Computed values

DFT (r2SCAN) gives LaPd<sub>2</sub>Ga<sub>5</sub> [Immm] a 11 component of the elastic stiffness tensor in Voigt notation of 147 GPa, a 12 component of the elastic stiffness tensor in Voigt notation of 74.7 GPa, a 13 component of the elastic stiffness tensor in Voigt notation of 50.6 GPa, a 22 component of the elastic stiffness tensor in Voigt notation of 153 GPa, a 23 component of the elastic stiffness tensor in Voigt notation of 84.6 GPa and a 33 component of the elastic stiffness tensor in Voigt notation of 160 GPa.